Computed values

Formula & Symmetry & System & Theory & Remark & Result & measured \\
\hline
BaAuAgSnGe & #5 & - & PBEsol & - & energy of formation -0.49 eV/atom & - \\
Pb3ZnS4 & P4/mmm & - & optB88-vdW & - & hole mass (harmonic mean over directions) 0.158 m_e & - \\
Cd$_5$HgZn$_2$S$_8$ & #156 & - & r²SCAN & - & energy of formation -0.77 eV/atom & - \\
barium metaniobate & #12 & -0.8% [001] uniaxial strain & HSE06 & - & lattice constant a 9.961 Å; lattice constant b 3.904 Å; lattice constant c 7.783 Å; density 4.970 g/cm³; mean distance to the nearest neighbour 1.947 Å; shortest distance from O to its first shell of neighbours 1.795 Å & unstrained BaNb2O6 (orthorhombic): density 5.44 g/cm³ (298 K) \\
Au$_2$ZnCl$_4$ & #82 & - & PBEsol+D3(BJ) & doubtful & mean electronic relative permittivity 4.729; long-wavelength refractive index (mean over directions) 2.175 & - \\
ZrV & #129 & - & HSE06 & - & calculated band gap 0.00 eV & - \\
SiCl$_3$ & #148 & at 6 GPa & HSE06+D3 & - & calculated smallest direct gap 6.279 eV & - \\
ZnGa$_4$P$_4$S & #160 & biaxially strained by +1% in the (11-20) plane & r²SCAN & - & lattice constant a 3.872 Å; lattice constant c 47.66 Å; density 4.059 g/cm³; mean distance to the nearest neighbour 2.347 Å; shortest distance from S to its first shell of neighbours 2.330 Å; longest distance from S to its first shell of neighbours 2.409 Å & - \\
In$_3$Ga$_5$Sb$_8$ & #156 & - & PBEsol & - & energy of formation -0.07 eV/atom & - \\
ZnIn$_4$Sb$_4$S & #160 & - & PET-OMat-S (machine-learned potential) & without LO-TO splitting & top optical phonon 274 cm-1 & - \\
Ca$_3$MgRh$_4$N$_4$ & #139 & - & HSE06 & - & energy of formation -0.50 eV/atom & - \\
chalcopyrite cadmium germanium diarsenide & - & - & PBEsol & - & volume 25.0 Å³/atom & - \\
Li3AlGa2O6 & C2/m & - & r²SCAN & - & mean electron mass 0.47 m_e & - \\
Ba$_2$Zn$_2$SiAl & #187 & - & r²SCAN+SOC & - & density of states within about 0.2 eV of the Fermi level 0.520 states/eV per atom & - \\
WRh & #51 & - & PBEsol & - & transverse speed of sound in a polycrystal 3.154 km/s; elastic Debye temperature 429.5 K & - \\
B$_7$NP$_6$ & #146 & - & PET-OMat-S+D3(BJ) (machine-learned potential) & - & elastic constant C44 161.8 GPa; Poisson's ratio (Hill average) 0.130; Vickers hardness (empirical estimate) 26.23 GPa; longitudinal speed of sound in a polycrystal 11.46 km/s; transverse speed of sound in a polycrystal 7.479 km/s; elastic Debye temperature 1114 K & - \\